Calculated properties

Si0.5Ge0.5(100)-(2×1), with one Cl on each dimer atom, surface Ge atom (bonded to 3 Ge, and to O of the adsorbate; 3.3 Å below the adsorbate-free surface's top heavy atom) beside reacted O3 (split into 2 × O (on Si) and O (on Ge and Si)), coverage 0.82 per nm² by PBEsol ΔSCF on r2SCAN+rVV10 geometries (remark: one random arrangement of the alloy; a 3p hole stands in for the 3d one; other products may be lower) → BE(Ge 3d5/2) relative to E<sub>vac</sub> of the surface prior to adsorption (single-line experimental calibration) 35.44 eV, ΔBE(Ge 3d5/2) vs. the substrate peak 0.48 eV
Ge(100)-(2×1) with one OH and one H coadsorbed on each dimer in a non-alternating arrangement along the row, surface Ge atom (bonded to 3 Ge, and to O of the adsorbate; 1.6 Å below the adsorbate-free surface's top heavy atom) beside reacted hexafluoroacetylacetone (enol) (turned into C5H3F6O3 (with OH from the slab, on Ge)), adsorbed at a surface density of 0.78 × 10¹⁴ per cm² by HSE06 ΔSCF on r2SCAN+rVV10 geometries (remark: its lab check passed, but had no case like this; a 3p hole stands in for the 3d one; other products may be lower) → BE(Ge 3d5/2) relative to E<sub>vac</sub> of the surface prior to adsorption (single-line experimental calibration) 34.64 eV, ΔBE(Ge 3d5/2) vs. the substrate peak 0.69 eV